According to HSE12, VRe₇ (space group P4/mmm) has an average volume per atom of 14.4 Å³ per atom. At the DFT-PBEsol level, FeCoSi (space group P3m1) (+2% (11-20) biaxial strain, out-of-plane dimension fixed) (remark: doubtful) shows a strain energy of 12.74 meV/atom. At the DFT-PBEsol level, Rh₂Al₂Si (space group P-3m1) (lattice parameters set to Co₂Al₂Si values) shows a single-crystal elastic constant C33 of 519.1 GPa, a single-crystal elastic constant C44 of 122.1 GPa, a Poisson's ratio from the Hill-averaged bulk and shear moduli of 0.354, a v_L (polycrystal) of 7.941 km/s, a transverse sound velocity v_t of the polycrystalline aggregate of 3.772 km/s and a Θ_D (elastic) of 542.3 K. According to DFT (r2SCAN), In3PAsSb (space group Pm) (-2.4% uniaxial strain along [100]) has an average volume per atom of 29.3 Å³ per atom. According to PET-MAD-S 1.6 (machine-learned potential), MgSc₄Al₅ (space group P4/mmm) (+3% (001) biaxial strain, out-of-plane dimension fixed) has a strain energy of 16.12 meV/atom and a direction-averaged in-plane stress σ_ip (positive for tension) of 4.113 GPa. According to hybrid DFT (HSE06), Ag9Cu (space group Pmmm) has an average volume per atom of 17.2 Å³ per atom. According to r²SCAN+D3(BJ), HfZrSnSe₆ (space group R-3) (R-3-type order, 0% pairs of dissimilar atoms) has a formation energy per atom of -1.16 eV atom⁻¹. According to GLLB-SC, Hg2MgZnSe4 (space group Ama2) has a m_h* (harmonic average over directions) of 0.160 mₑ. At the TM level, YTi2N3 (space group I4/mmm) (-1% biaxial strain in the (001) plane) shows a strain energy of 4.267 meV/atom and a direction-averaged in-plane stress σ_ip (positive for tension) of -5.578 GPa. At the DFT (r2SCAN) level, B₄N₂PAs (space group Cm) shows a density of 3.968 g cm⁻³, an avg. NN distance r_NN of 1.710 angstrom, a cell parameter a of 11.11 angstrom, a lattice parameter b of 2.946 angstrom, a unit-cell edge length c of 5.100 angstrom and a β (conventional cell) of 117.3 °. According to B3LYP, LaTlSeTe (space group P-6m2) has a computed minimum vertical band gap of 3.221 eV. At the Stillinger-Weber (force field) level, HgZn₃SSe₃ (space group Cm) ((001) plane strained biaxially by +2.4%) shows an average volume per atom of 23.9 Å³ per atom. At the r²SCAN-L level, Au6In2SnSb (space group P-6m2) (remark: doubtful: it includes the strain energy of another functional's geometry) shows a formation energy per atom of 0.02 eV atom⁻¹. According to DFT (LDA), Sn₄AtI₇ (space group Cm) (lattice parameters set to Pb₄AtI₇ values) has a m_h* (harmonic average over directions) of 0.632 mₑ. At the SevenNet-0 (machine-learned potential) level, SiGe3N4O2 (space group P1) shows a formation energy per atom of -0.87 eV atom⁻¹. According to PBEsol+DMFT, TaCo2Al (space group Fm-3m) (-0.5% biaxial strain in the (001) plane) has a largest screened d-shell local moment in the paramagnetic phase of 0.478 μ_B, a max. instantaneous d moment of 1.451 μ_B and a m*/m_band of 1.846. According to r²SCAN+D3(BJ)-ATM, C₆I₆ (space group P2₁/c) ((001) plane strained biaxially by -1.5%) has a CBM effective mass of 0.63 mₑ. According to DFT (r2SCAN), Au₂ZnGa₃ (space group Pn-3m) has a bulk modulus B of 97 GPa. At the hybrid DFT (HSE06) level, SrCdF₄ (space group I4₁/a) (lattice parameters set to SrZnF₄ values) shows a computed E_g of 6.53 eV. According to BEEF-vdW, V7Ni (space group Im-3m) has a bulk modulus B of 188 GPa. At the DFT-PBEsol level, Ag4Pb (space group C2/m) (remark: without LO-TO splitting) shows a highest phonon wavenumber at q = 0 (without LO–TO splitting) of 159 cm-1. At the hybrid DFT (HSE06) level, LaPS (space group Pnma) (+3% [100] uniaxial strain, lateral dimensions fixed) shows a computed minimum vertical band gap of 1.262 eV, a strain energy of 8.457 meV/atom and a uniaxial stress (tension positive) of 3.821 GPa. According to DFT (r2SCAN), PtRhCo8 (space group P4/m) (+2% biaxial strain in the (001) plane) has a D(E) averaged from about 0.2 eV below to about 0.2 eV above E_F of 0.863 states/eV per atom, an electron spin polarization in an energy window around E_F of -66.77 %, a largest single-site spin moment (m_max) of 1.998 μ_B and a direction-averaged in-plane stress σ_ip (positive for tension) of 2.740 GPa. According to hybrid DFT (HSE06), Hf₃TiRu₂ (space group Amm2) has a computed E_g of 0.00 eV. At the AM05 level, In₄P₂BiSb (space group Pmm2) shows a formation energy per atom of -0.05 eV atom⁻¹. According to DFT (r2SCAN), fluorite CaF₂ (+1% [111] uniaxial strain, lateral dimensions fixed) has a CBM effective mass of 0.56 mₑ. According to r²SCAN+D3(BJ), C₁₁H₂₄Cl₆Al₂Te₂ (space group P-1) has a m_h* (harmonic average over directions) of 7.556 mₑ. At the PET-OMat-S (machine-learned potential) level, Sc₂MnCuSi₄ (space group Amm2) shows a bulk modulus B of 106 GPa. At the hybrid DFT (HSE06) level, Cs₂BaCdAs₂ (space group Pccm) shows a computed E_g of 1.11 eV. According to DFT-PBEsol, Mn5NiCu4 (space group P3m1) (remark: not the ground state) has an average volume per atom of 10.9 Å³ per atom. According to MACE-MPA-0 (machine-learned potential), Mg₅Pd₄Fe (space group P4/mmm) (remark: doubtful: it relaxed to a cell whose proportions differ from the given one's by over 8%) has an average volume per atom of 15.9 Å³ per atom. According to rVV10+SOC, La3Zr3Pd8 (space group R3) has a D(E) averaged from about 0.4 eV below to about 0.4 eV above E_F of 0.713 states/eV per atom.